Simulation summary

Within r2SCAN+rVV10, Sc4HfSb5 (Immm) is found to have a unscreened plasma energy of free electrons of 3.14 eV, a least unscreened plasma energy over polarisations of 2.62 eV, a lowest plasmon of 16.22 eV, a sunlight absorbed by an opaque piece of 56 %, a daylight through a 10 nm film of 28 % and a width of hyperbolic range of 0.00 eV.
Cr2ZrSbO8 (Cmmm, no. 65) was studied in r2SCAN+U, where its width of hyperbolic range equals 0.00 eV and its mean interband ε2 from 800 to 2500 nm equals 2.2.
Within DFT (r2SCAN), Hf2WAu (P4/mmm, no. 123) is found to have a states at the Fermi level of 0.74 per eV per atom.
Fr2K4Fe2O5 (C2/m) was studied in r2SCAN+U, where its electrons per atom (filled shells, K 3p) equals 5.9, its band centre from the valence band top (filled shells, K 3p) equals -13.45 eV, its electrons per atom (filled shells, Fe 3d) equals 6.1, its band centre from the valence band top (filled shells, Fe 3d) equals -3.10 eV, its electrons per atom (filled shells, O 2p) equals 5.3 and its band centre from the valence band top (filled shells, O 2p) equals -1.84 eV.
SrCuSb2 (P4/nmm, no. 129) was studied in r2SCAN+rVV10, where its volume equals 25.9 Å³/atom.
Within r2SCAN+rVV10, Sn5AsTe4 (I4/mmm) is found to have a width of hyperbolic range of 0.00 eV and a mean interband ε2 from 800 to 2500 nm of 28.
AgAlP2O7 (P21/c, no. 14) was studied in DFT (r2SCAN), where its bulk modulus equals 112 GPa.
Within r2SCAN+rVV10, Cs2AgU3S8 (Cm, no. 8) is found to have a net moment of 0.36 μB/atom.